First-principles data

With rev-vdW-DF2, we obtain for the elementary step RhCl(PF3)2* → RhCl(PF3)* + PF3* over Rh(111) in the presence of 7.6 preadsorbed CO species per nm² (in-plane cell area 1.57 nm²) (remark: this method missed its lab check on clean surfaces' barriers; the barrier may be too high, as the path starts above the reactants' lowest state; an earlier saddle may be higher) a reaction barrier measured from the adsorbed reactant of 0.43 eV, a transition-state energy relative to the gas-phase reactant of -2.13 eV and a transition-state destabilisation relative to the clean surface, both energies referenced to the gas (positive = less stable) of 1.07 eV.

Calculations on ferroelectric orthorhombic (Pca2_1) ZrO<sub>2</sub> with 1.56% uncompensated oxygen vacancies (per O site) (epitaxially constrained to the polar phase's 0% biaxially strained (001) plane, in its own most stable orientation, Zr<sub>32</sub>O<sub>63</sub> cell) with HSE06 on r2SCAN+rVV10 geometries (remark: not checked against measurements) yield a computed electronic band gap (counting any defect levels) of 2.32 eV.

Calculations on diffusion of the pair of substitutional S and a vacancy on Al sites along the coincidence interface of Al-terminated θ-CuAl2(001) with TiN(001) (matched at 1:4 surface cells, rotated by 0°, TiN strained by 0.3% and 0.3%) with RPBE (remark: the same calculation in r2SCAN missed its lab check; an idealized interface) yield a migration energy along [010] of 0.87 eV, a migration energy along [-100] of 0.87 eV, an excess migration barrier over bulk for the easiest direction of 0.07 eV and a migration barrier in the easiest direction minus the bulk's, plus the segregation energy of -0.58 eV.

With r²SCAN, we obtain for an O atom (bonded to 2 In and 2 Zn; 2.92 Å from the defect) at an O vacancy holding one H (charge -1; as H on metal; the missing O was bonded to 3 In; nearest metals In at 1.9 Å, In at 2.2 Å, In at 2.2 Å, Zn at 3.5 Å and Zn at 3.5 Å) in amorphous In-Ga-Zn oxide (In:Ga:Zn = 3:1:2) (remark: not checked against measurements; a learned potential made the glass; it may ionize in a larger cell; metals trap two of the electrons, and in HSE06 such forms are almost never as stable as charge +1; includes a lasting rearrangement of the glass; without the cell's charged background, about 0.2 eV higher per unit of positive charge; with the core hole its sign may differ) an O 1s binding energy shift in the initial-state approximation, relative to the O mean in the pristine film of -0.08 eV and a ΔE<sub>B</sub>(O 1s, initial state) with respect to the same site in the defect-free cell of 0.00 eV.

With rev-vdW-DF2, we obtain for the reaction N2* → 2 N* on Si-terminated tetragonal WSi2(112) precovered with 14.5 Si per nm² (in-plane cell area 1.24 nm²) (remark: the barrier may be far too high, as the path may not begin at the reactant's lowest pose; the search may have missed a lower arrangement of the layer) a N···N distance in the TS, breaking bond of 1.92 angstrom, an absolute value of the transition-state imaginary frequency, frozen slab of 352 cm⁻¹, a net Bader charge of the adsorbate at the transition state of -3.15 e and a ZPVE correction to the forward barrier height of 0.00 eV.

Calculations on the gas-phase ligand exchange ReF6 + BCl3 → ReClF5 + BCl2F with transition-state theory with Eckart tunneling on ωB97M-V//ωB97X-D3(BJ) (remark: not checked against measurements; strong spin-orbit coupling is left out) yield a log10 of the fraction of collisions leading to reaction at 100 °C (high-pressure limit) of -16.6, a log10 of the fraction of collisions leading to reaction at 200 °C (high-pressure limit) of -14.2, a log10 of the fraction of collisions leading to reaction at 300 °C (high-pressure limit) of -12.6 and a log10 of the fraction of collisions leading to reaction at 400 °C (high-pressure limit) of -11.5.

With PBEsol, we obtain for the band of the symmetric C-H stretch of CH3 bonded to C (one mode per cell) at the reacting site after the step O-H* + Si(nPr)(OMe)3 → O-Si(nPr)(OMe)2* + MeOH on α-cristobalite SiO<sub>2</sub>(101) surface with 4.9 single silanol groups per nm² (in-plane cell area of 1.6 nm²) (remark: not checked against measurements; the product may have lower forms) an infrared intensity per cell for polarization perpendicular to the surface of 0.1 km/mol.

With HSE06 on r2SCAN geometries, we obtain for an In atom (bonded to 5 O; to 6 O without the defect; 3.61 Å from the defect) at an O vacancy (charge +2; the missing O was bonded to 2 In and 2 Ga; nearest metals Ga at 2.2 Å, Ga at 2.3 Å, In at 2.3 Å, In at 2.4 Å and Ga at 3.6 Å) in amorphous In-Ga oxide (In:Ga = 3:1) (remark: such values missed their lab check, which had only other elements; a learned potential made the glass) a ¹¹⁵In NQCC (C_Q) of 309 MHz.